Computed values

crystal  system  functional  remark  ²⁹Si Fermi contact term [MHz]  anisotropic ²⁹Si hyperfine constant b (A∥ = a + 2b) [MHz]
3C-silicon carbide  Zn substituting for Si, 3C polytype, charge +1, spin 3/2, about Td symmetry, nucleus: Si with 4 C at 1.88 to 1.89 Å, 3.59 Å from the atom with the most spin, mean of 6 alike  DD-PBE0 on HSE06 geometries  the isotropic part lacks core polarization  0.60  -0.11